DFT results

At the r2SCAN meta-GGA level, Heusler ScNi<sub>2</sub>Sn shows a critical temperature for superconductivity with Coulomb parameter μ* = 0.10 of 1.5 K and a critical temperature for superconductivity with Coulomb parameter μ* = 0.16 of 0.43 K. According to r2SCAN meta-GGA, NiSbSe (P213) has a critical temperature for superconductivity with Coulomb parameter μ* = 0.10 of 0.00 K and a critical temperature for superconductivity with Coulomb parameter μ* = 0.16 of 0.00 K. According to r2SCAN meta-GGA, AuSb2 (Pa-3) has a critical temperature for superconductivity with Coulomb parameter μ* = 0.10 of 0.31 K and a critical temperature for superconductivity with Coulomb parameter μ* = 0.16 of 0.00 K. At the r2SCAN meta-GGA level, Sc4As2PS (P2/m) shows a critical temperature for superconductivity with Coulomb parameter μ* = 0.10 of 0.00 K and a critical temperature for superconductivity with Coulomb parameter μ* = 0.16 of 0.00 K. At the DFT (PBEsol) level, Ni<sub>4</sub>GeSi<sub>3</sub> (P2<sub>1</sub>/m) shows a critical temperature for superconductivity with Coulomb parameter μ* = 0.10 of 0.00 K and a critical temperature for superconductivity with Coulomb parameter μ* = 0.16 of 0.00 K. According to r2SCAN meta-GGA, Nb5AlP2 (I4/mcm) has a critical temperature for superconductivity with Coulomb parameter μ* = 0.10 of 2.9 K and a critical temperature for superconductivity with Coulomb parameter μ* = 0.16 of 0.85 K. According to r2SCAN meta-GGA, BaSr<sub>2</sub>Al<sub>2</sub>Sn<sub>2</sub> (Immm) has a critical temperature for superconductivity with Coulomb parameter μ* = 0.10 of 0.16 K and a critical temperature for superconductivity with Coulomb parameter μ* = 0.16 of 0.00 K. At the r2SCAN meta-GGA level, LaCuSb<sub>2</sub> (P4/nmm) shows a critical temperature for superconductivity with Coulomb parameter μ* = 0.10 of 1.2 K and a critical temperature for superconductivity with Coulomb parameter μ* = 0.16 of 0.38 K. At the PBEsol+SOC level, ThAu<sub>2</sub>Al<sub>2</sub> (P4/nmm) shows a critical temperature for superconductivity with Coulomb parameter μ* = 0.10 of 0.30 K and a critical temperature for superconductivity with Coulomb parameter μ* = 0.16 of 0.00 K. At the PBEsol+SOC level, TaRu<sub>3</sub> (I4/mmm) shows a critical temperature for superconductivity with Coulomb parameter μ* = 0.10 of 6.2 K and a critical temperature for superconductivity with Coulomb parameter μ* = 0.16 of 3.1 K. At the r2SCAN meta-GGA level, Nb<sub>3</sub>Se<sub>4</sub> (P6<sub>3</sub>/m) shows a critical temperature for superconductivity with Coulomb parameter μ* = 0.10 of 6.3 K and a critical temperature for superconductivity with Coulomb parameter μ* = 0.16 of 3.3 K. According to PBEsol+SOC, Rh<sub>3</sub>Te<sub>8</sub> (R-3) has a critical temperature for superconductivity with Coulomb parameter μ* = 0.10 of 0.53 K and a critical temperature for superconductivity with Coulomb parameter μ* = 0.16 of 0.00 K. According to r2SCAN meta-GGA, TiAl3-type TaNi<sub>3</sub> has a critical temperature for superconductivity with Coulomb parameter μ* = 0.10 of 0.00 K and a critical temperature for superconductivity with Coulomb parameter μ* = 0.16 of 0.00 K. At the r2SCAN meta-GGA level, Ti4GaN2 (Cmcm) shows a critical temperature for superconductivity with Coulomb parameter μ* = 0.10 of 0.20 K and a critical temperature for superconductivity with Coulomb parameter μ* = 0.16 of 0.00 K. At the PBEsol+SOC level, Ta3Ga2 (P4/mbm) shows a critical temperature for superconductivity with Coulomb parameter μ* = 0.10 of 0.00 K and a critical temperature for superconductivity with Coulomb parameter μ* = 0.16 of 0.00 K. At the r2SCAN meta-GGA level, NbRu6Al5 (Immm) shows a critical temperature for superconductivity with Coulomb parameter μ* = 0.10 of 0.00 K and a critical temperature for superconductivity with Coulomb parameter μ* = 0.16 of 0.00 K. At the PBEsol+SOC level, Zr<sub>6</sub>AuIn (Pm-3) shows a critical temperature for superconductivity with Coulomb parameter μ* = 0.10 of 0.73 K and a critical temperature for superconductivity with Coulomb parameter μ* = 0.16 of 0.10 K. According to PBEsol+SOC, La<sub>3</sub>NiPt<sub>2</sub>In<sub>3</sub> (P-62m) has a critical temperature for superconductivity with Coulomb parameter μ* = 0.10 of 2.7 K and a critical temperature for superconductivity with Coulomb parameter μ* = 0.16 of 1.1 K. At the r2SCAN meta-GGA level, Sc2VCo3 (R-3m) shows a critical temperature for superconductivity with Coulomb parameter μ* = 0.10 of 0.12 K and a critical temperature for superconductivity with Coulomb parameter μ* = 0.16 of 0.00 K. According to PBEsol+SOC, ThPd<sub>2</sub>Si<sub>2</sub> (I4/mmm) has a critical temperature for superconductivity with Coulomb parameter μ* = 0.10 of 0.39 K and a critical temperature for superconductivity with Coulomb parameter μ* = 0.16 of 0.00 K. At the r2SCAN meta-GGA level, Hf<sub>6</sub>RhSb<sub>2</sub> (P-62m) shows a critical temperature for superconductivity with Coulomb parameter μ* = 0.10 of 0.40 K and a critical temperature for superconductivity with Coulomb parameter μ* = 0.16 of 0.00 K. At the r2SCAN meta-GGA level, YCoC<sub>2</sub> (Amm2) shows a critical temperature for superconductivity with Coulomb parameter μ* = 0.10 of 0.00 K and a critical temperature for superconductivity with Coulomb parameter μ* = 0.16 of 0.00 K. According to r2SCAN meta-GGA, Ag<sub>3</sub>Sn (I4/mmm) has a critical temperature for superconductivity with Coulomb parameter μ* = 0.10 of 0.58 K and a critical temperature for superconductivity with Coulomb parameter μ* = 0.16 of 0.11 K. According to r2SCAN meta-GGA, Pd<sub>5</sub>InAs (P4/mmm) has a critical temperature for superconductivity with Coulomb parameter μ* = 0.10 of 0.00 K and a critical temperature for superconductivity with Coulomb parameter μ* = 0.16 of 0.00 K. According to r2SCAN meta-GGA, Sr<sub>3</sub>Pd<sub>4</sub>Ge<sub>4</sub> (Immm) has a critical temperature for superconductivity with Coulomb parameter μ* = 0.10 of 1.1 K and a critical temperature for superconductivity with Coulomb parameter μ* = 0.16 of 0.33 K. At the r2SCAN meta-GGA level, CaPtSi<sub>3</sub> (I4mm) shows a critical temperature for superconductivity with Coulomb parameter μ* = 0.10 of 2.8 K and a critical temperature for superconductivity with Coulomb parameter μ* = 0.16 of 0.87 K. At the r2SCAN meta-GGA level, Zr<sub>2</sub>InN MAX phase shows a critical temperature for superconductivity with Coulomb parameter μ* = 0.10 of 1.2 K and a critical temperature for superconductivity with Coulomb parameter μ* = 0.16 of 0.20 K. According to r2SCAN meta-GGA, ZrTaC<sub>2</sub> (R-3m) has a critical temperature for superconductivity with Coulomb parameter μ* = 0.10 of 6.3 K and a critical temperature for superconductivity with Coulomb parameter μ* = 0.16 of 2.5 K. According to r2SCAN meta-GGA, Sc<sub>3</sub>Ge<sub>2</sub> (P4/mbm) has a critical temperature for superconductivity with Coulomb parameter μ* = 0.10 of 2.4 K and a critical temperature for superconductivity with Coulomb parameter μ* = 0.16 of 0.70 K. At the r2SCAN meta-GGA level, ScMgPd<sub>2</sub> (P4/mmm) shows a critical temperature for superconductivity with Coulomb parameter μ* = 0.10 of 0.00 K and a critical temperature for superconductivity with Coulomb parameter μ* = 0.16 of 0.00 K. At the DFT (PBEsol) level, Ti<sub>15</sub>Si<sub>9</sub>C (P6<sub>3</sub>mc) shows a critical temperature for superconductivity with Coulomb parameter μ* = 0.10 of 0.53 K and a critical temperature for superconductivity with Coulomb parameter μ* = 0.16 of 0.00 K. According to PBEsol+SOC, CaMg<sub>2</sub>Au (Cmcm) has a critical temperature for superconductivity with Coulomb parameter μ* = 0.10 of 0.00 K and a critical temperature for superconductivity with Coulomb parameter μ* = 0.16 of 0.00 K.